(101) α-cristobalite SiO2 bearing 4.9 OCH3 groups per nm², etch step (*O)3Si(OCH3) + HF(g) + H2O(g) → (*O)3SiF + CH3OH(g) + H2O(g) (HF replacing OCH3, with H2O as the proton's relay), cell area 1.63 nm² / HSE06-D3(BJ)//r²SCAN+rVV10 / calculated gap between the highest occupied and lowest unoccupied levels of the thin slab before reaction, including surface states: 6.95 eV / E_HOMO (slab, before reaction, vs. vacuum): -7.59 eV / slab LUMO energy vs. vacuum before the reaction step: -0.64 eV / calculated HOMO–LUMO gap of the thin slab after the step (including surface states, any gaseous product removed): 7.00 eV / highest occupied orbital energy ε_HOMO of the slab relative to E_vac (post-step, any volatile product removed): -7.62 eV / E_LUMO − E_vac of the slab (after the step, any gaseous product desorbed): -0.63 eV
dimer-reconstructed (100) face of Si0.5Ge0.5 with OH bound to each dimer's silicon atom and H to its germanium partner, alternating sides along the row, etch step (*GeH)(*Si)2Si(OH) + HF(g) + HF(g) → (*Si)2SiF(OH) + *GeH2 + HF(g) (HF breaking the Si-Ge dimer bond, with a second HF as the proton's relay), silicon atom with starting bonds of 1.66 Å to oxygen, 2.35 and 2.36 Å to silicon and 2.47 Å to germanium, losing the 2.47 Å bond, 1.22 nm² simulation cell / HSE06-D3(BJ)//r²SCAN+rVV10 (remark: its k-points omit Γ, so the gap may be too wide; one random arrangement of the alloy) / calculated gap between the highest occupied and lowest unoccupied levels of the thin slab before reaction, including surface states: 1.89 eV / E_HOMO (slab, before reaction, vs. vacuum): -4.98 eV / slab LUMO energy vs. vacuum before the reaction step: -3.09 eV / calculated HOMO–LUMO gap of the thin slab after the step (including surface states, any gaseous product removed): 1.97 eV / highest occupied orbital energy ε_HOMO of the slab relative to E_vac (post-step, any volatile product removed): -5.05 eV / E_LUMO − E_vac of the slab (after the step, any gaseous product desorbed): -3.08 eV